Q: What does HSE06 on r2SCAN geometries give for an O atom (bonded to 3 In and 1 Zn; 2.62 Å from the defect) at interstitial H (charge -1; as H on metal; nearest metals Zn at 1.6 Å, Zn at 1.9 Å, In at 2.0 Å, Zn at 2.2 Å and In at 3.4 Å) in amorphous 5:1:6 indium-gallium-zinc oxide (remark: such values missed their lab check; a learned potential made the glass; usually not the lowest form at this charge)?
A: The quadrupole coupling C_Q of ¹⁷O is 3.31 MHz.

Q: What does HSE06 on r2SCAN geometries give for an O atom (bonded to 1 In and 2 Ga; 2.87 Å from the defect) at an O vacancy (charge 0; the missing O was bonded to 3 Ga; nearest metals Ga at 1.4 Å, Ga at 1.7 Å, Ga at 2.8 Å, Ga at 3.1 Å and Ga at 3.3 Å) in amorphous In-Ga oxide (In:Ga = 1:5) (remark: such values missed their lab check; a learned potential made the glass; includes a lasting rearrangement of the glass)?
A: The quadrupole coupling C_Q of ¹⁷O is 6.42 MHz.

Task: estimate the r2SCAN meta-GGA result for an O atom (bonded to 2 In and 1 Ga; 2.78 Å from the defect) at interstitial H (charge -1; as H on metal; nearest metals Ga at 1.5 Å, In at 2.7 Å, Ga at 2.8 Å, Ga at 3.5 Å and Ga at 3.6 Å) in amorphous In-Ga-O with In:Ga = 1:2 (remark: such values missed their lab check; a learned potential made the glass; usually not the lowest form at this charge; includes a lasting rearrangement of the glass).
Answer: quadrupole coupling C_Q of ¹⁷O 4.35 MHz and field-gradient asymmetry η 0.14

Task: estimate the HSE06 on r2SCAN geometries result for an O atom (bonded to 1 In, 1 Ga and 1 Zn; 3.24 Å from the defect) at interstitial H (charge -1; as a hydroxyl; nearest metals Ga at 2.3 Å, Zn at 2.5 Å, Zn at 2.8 Å, Ga at 2.9 Å and In at 2.9 Å) in amorphous 2:3:1 indium-gallium-zinc oxide (remark: such values missed their lab check; a learned potential made the glass; it may ionize in a larger cell; metals trap two of the electrons, and in HSE06 such forms are almost never as stable as charge +1).
Answer: quadrupole coupling C_Q of ¹⁷O 5.11 MHz

Q: What does HSE06 on r2SCAN geometries give for an O atom (bonded to 1 Ga and 3 Zn at 1.84 to 2.37 Å) in amorphous Ga-Zn oxide (Ga:Zn = 1:5) (defect-free, quenched sample 3) (remark: such values missed their lab check; a learned potential made the glass)?
A: The quadrupole coupling C_Q of ¹⁷O is 3.42 MHz.

Task: estimate the r2SCAN meta-GGA result for an O atom (bonded to 4 Zn at 1.92 to 1.99 Å) in amorphous Ga-Zn-O with Ga:Zn = 1:2 (defect-free, melt-quenched sample 7) (remark: such values missed their lab check; a learned potential made the glass).
Answer: quadrupole coupling C_Q of ¹⁷O 1.70 MHz and field-gradient asymmetry η 0.42

Task: estimate the r2SCAN meta-GGA result for an O atom (bonded to 2 In, 1 Ga and 1 Zn at 1.89 to 2.31 Å) in amorphous 3:2:1 indium-gallium-zinc oxide (defect-free, melt-quenched sample 7) (remark: such values missed their lab check; a learned potential made the glass).
Answer: quadrupole coupling C_Q of ¹⁷O 2.27 MHz and field-gradient asymmetry η 0.40

Task: estimate the HSE06 on r2SCAN geometries result for an O atom (bonded to 4 In; 2.86 Å from the defect) at an O vacancy (charge +2; the missing O was bonded to 2 In and 1 Zn; nearest metals Zn at 1.9 Å, In at 1.9 Å, In at 2.3 Å, In at 3.1 Å and In at 3.2 Å) in amorphous 4:1:1 indium-gallium-zinc oxide (remark: such values missed their lab check; a learned potential made the glass).
Answer: quadrupole coupling C_Q of ¹⁷O 2.24 MHz

Task: estimate the r2SCAN meta-GGA result for an O atom (bonded to 2 Ga and 1 Zn at 1.83 to 2.05 Å) (the lower in coupling of 2 such) in amorphous Ga-Zn oxide (Ga:Zn = 1:1) (defect-free, quenched sample 5) (remark: such values missed their lab check; a learned potential made the glass).
Answer: quadrupole coupling C_Q of ¹⁷O 5.80 MHz and field-gradient asymmetry η 0.65

Q: What does r2SCAN meta-GGA give for an O atom (bonded to 2 Ga and 1 Zn; 2.95 Å from the defect) at an O vacancy holding one H (charge +1; as H on metal; the missing O was bonded to 2 Ga and 2 Zn; nearest metals Zn at 1.9 Å, Ga at 1.9 Å, Zn at 2.4 Å, Ga at 2.4 Å and Zn at 3.4 Å) in amorphous Ga-Zn-O with Ga:Zn = 2:1 (remark: such values missed their lab check; a learned potential made the glass)?
A: The quadrupole coupling C_Q of ¹⁷O is -5.21 MHz and the field-gradient asymmetry η is 0.88.

Q: What does HSE06 on r2SCAN geometries give for an O atom (bonded to 2 In and 1 Ga; 2.90 Å from the defect) at an O vacancy holding one H (charge +1; as H on metal; the missing O was bonded to 1 In and 2 Ga; nearest metals Ga at 1.9 Å, In at 2.3 Å, Ga at 2.8 Å, In at 3.5 Å and In at 3.6 Å) in amorphous In-Ga-O with In:Ga = 1:1 (remark: such values missed their lab check; a learned potential made the glass)?
A: The quadrupole coupling C_Q of ¹⁷O is 3.16 MHz.

Q: What does r2SCAN meta-GGA give for an O atom (bonded to 3 In and 1 Zn; 2.55 Å from the defect) at an O vacancy holding one H (charge +1; as H on metal; the missing O was bonded to 2 In and 2 Zn; nearest metals Zn at 1.9 Å, Zn at 1.9 Å, In at 2.1 Å, In at 2.5 Å and Zn at 3.7 Å) in amorphous 3:1:1 indium-gallium-zinc oxide (remark: such values missed their lab check; a learned potential made the glass)?
A: The quadrupole coupling C_Q of ¹⁷O is 1.80 MHz and the field-gradient asymmetry η is 0.50.

Q: What does r2SCAN meta-GGA give for an O atom (bonded to 2 In and 2 Zn; 3.15 Å from the defect) at an O vacancy (charge 0; the missing O was bonded to 3 In; nearest metals In at 1.3 Å, In at 1.7 Å, In at 3.4 Å, Zn at 3.5 Å and In at 3.5 Å) in amorphous In-Zn oxide (In:Zn = 2:1) (remark: such values missed their lab check; a learned potential made the glass; the structure isn't a minimum in HSE06; it may ionize in a larger cell; includes a lasting rearrangement of the glass)?
A: The quadrupole coupling C_Q of ¹⁷O is 2.28 MHz and the field-gradient asymmetry η is 0.79.

Q: What does LAK on r2SCAN geometries give for an O atom (bonded to 4 In; 3.03 Å from the defect) at interstitial H (charge +1; as a hydroxyl; nearest metals In at 2.6 Å, In at 2.6 Å, Zn at 2.7 Å, In at 2.8 Å and In at 3.3 Å) in amorphous 10:1:1 indium-gallium-zinc oxide (remark: such values missed their lab check; a learned potential made the glass)?
A: The quadrupole coupling C_Q of ¹⁷O is 1.88 MHz.

Q: What does r2SCAN meta-GGA give for an O atom (bonded to 3 In and 1 Ga; 2.99 Å from the defect) at an O vacancy (charge 0; the missing O was bonded to 4 In; nearest metals In at 1.7 Å, In at 1.9 Å, In at 2.3 Å, In at 2.4 Å and Ga at 3.5 Å) in amorphous In-Ga-O with In:Ga = 2:1 (remark: such values missed their lab check; a learned potential made the glass; it may ionize in a larger cell)?
A: The quadrupole coupling C_Q of ¹⁷O is 3.63 MHz and the field-gradient asymmetry η is 0.60.

Task: estimate the LAK on r2SCAN geometries result for an O atom (bonded to 3 In; 3.18 Å from the defect) at an O vacancy with one H 3.3 Å away (charge -1; as H on metal; the missing O was bonded to 3 In; the metals nearest to the vacant site are In at 1.4 Å, In at 1.9 Å, In at 2.3 Å, In at 3.1 Å and In at 3.8 Å) in In2O3 in the amorphous state (remark: such values missed their lab check; a learned potential made the glass; metals trap two of the electrons, and in HSE06 such forms are almost never as stable as charge +1).
Answer: quadrupole coupling C_Q of ¹⁷O 4.18 MHz